Calculated properties

NaScSnCl6 (space group P-31c) by r2SCAN+rVV10 → average partial charge on sodium by Bader partitioning 0.88 e, average partial charge on scandium by Bader partitioning 2.02 e, average partial charge on tin by Bader partitioning 1.41 e, average partial charge on chlorine by Bader partitioning -0.72 e
Al<sub>3</sub>MgSr<sub>2</sub>Ge<sub>4</sub> (space group P-4m2, tetragonal) by r2SCAN → average partial charge on strontium by Bader partitioning 1.39 e, average partial charge on magnesium by Bader partitioning 1.51 e, average partial charge on aluminum by Bader partitioning 1.30 e, average partial charge on germanium by Bader partitioning -2.05 e
Pb<sub>2</sub>O<sub>3</sub> (space group Cmcm, orthorhombic) by r2SCAN+rVV10 → average partial charge on lead by Bader partitioning 1.73 e, average partial charge on oxygen by Bader partitioning -1.15 e
In<sub>3</sub>Pd<sub>4</sub>Mn (space group P4/mmm, tetragonal) by r2SCAN → average partial charge on manganese by Bader partitioning 0.88 e, average partial charge on palladium by Bader partitioning -0.67 e, average partial charge on indium by Bader partitioning 0.60 e
Au<sub>8</sub>Ni<sub>4</sub>Ba (space group I4/mmm, tetragonal) by r2SCAN → average partial charge on barium by Bader partitioning 1.34 e, average partial charge on nickel by Bader partitioning 0.28 e, average partial charge on gold by Bader partitioning -0.31 e
C<sub>10</sub>H<sub>6</sub>N<sub>4</sub>O<sub>4</sub>S<sub>2</sub> (space group P2<sub>1</sub>/c, monoclinic) by r2SCAN+rVV10 → average partial charge on carbon by Bader partitioning 0.27 e, average partial charge on hydrogen by Bader partitioning 0.13 e, average partial charge on oxygen by Bader partitioning -0.51 e, average partial charge on nitrogen by Bader partitioning -0.47 e, average partial charge on sulfur by Bader partitioning 0.19 e
SnInSe<sub>2</sub> (space group I4mm, tetragonal) by r2SCAN+rVV10 → average partial charge on indium by Bader partitioning 0.83 e, average partial charge on tin by Bader partitioning 0.88 e, average partial charge on selenium by Bader partitioning -0.85 e
AlMg<sub>16</sub>Ba<sub>2</sub> (space group R3m, rhombohedral) by r2SCAN → average partial charge on barium by Bader partitioning 1.05 e, average partial charge on aluminum by Bader partitioning -2.18 e
NaCl-type CsH by r2SCAN+rVV10 → average partial charge on cesium by Bader partitioning 0.76 e, average partial charge on hydrogen by Bader partitioning -0.76 e
AlLiNaF<sub>5</sub> (space group C2/c, monoclinic) by r2SCAN → average partial charge on sodium by Bader partitioning 0.92 e, average partial charge on lithium by Bader partitioning 0.91 e, average partial charge on aluminum by Bader partitioning 2.64 e, average partial charge on fluorine by Bader partitioning -0.89 e
C<sub>10</sub>H<sub>6</sub>Cl<sub>6</sub>CoN<sub>2</sub> (space group P-4b2, tetragonal) by r2SCAN+rVV10 → average partial charge on cobalt by Bader partitioning 1.27 e, average partial charge on carbon by Bader partitioning 0.27 e, average partial charge on nitrogen by Bader partitioning -1.32 e, average partial charge on hydrogen by Bader partitioning 0.14 e, average partial charge on chlorine by Bader partitioning -0.36 e
CH<sub>4</sub>N<sub>8</sub>O<sub>4</sub> (space group Pc, monoclinic) by r2SCAN+rVV10 → average partial charge on carbon by Bader partitioning 1.77 e, average partial charge on hydrogen by Bader partitioning 0.55 e, average partial charge on oxygen by Bader partitioning -0.52 e, average partial charge on nitrogen by Bader partitioning -0.24 e